DFT results

Crystal  Symmetry  Functional  Result
Sc2Pt3AuSi4  P-4m2  r²SCAN  lightness in the CIE L*a*b* color space 73; CIE a* 0.00; b* coordinate in CIELAB colour space -1; CIELAB chroma 1
LiTiCoH6  F-43m  r²SCAN  average Bader volume of Li 3.2 Å^3; average Bader volume of Ti 10.3 Å^3; average Bader volume of Co 10.6 Å^3; average Bader volume of H 6.0 Å^3
Li3MnNp3Se8  R-3m  r²SCAN  magnetization 0.47 T; spin polarisation P(E_F) 100 %
Mg2Ni4Si3  Cmce  r²SCAN  absorptive part of the interband relative permittivity at 3 eV 11; absorptive part of the interband relative permittivity at 5 eV 8.3
BaCu8As4  I4/m  r²SCAN  elastic constant C16 11.5 GPa
C16H14INS  P-1  r²SCAN+rVV10  unsigned quadrupole coupling constant (QCC) of S 26.7 MHz; highest NQR transition frequency for S 13.9 MHz; iodine electric field gradient (V_zz) 2.93 ×10²¹ V/m²; EFG asymmetry parameter η at the I site 0.66; unsigned quadrupole coupling constant (QCC) of I 48.7 MHz; highest NQR transition frequency for I 13.6 MHz
Ti5Re4Rh  P4/mmm  r²SCAN  average Bader volume of Ti 9.1 Å^3; average Bader volume of Re 20.9 Å^3; average Bader volume of Rh 20.1 Å^3
CaY2Co  P4/mmm  r²SCAN  magnetic moment 0.00 μB per atom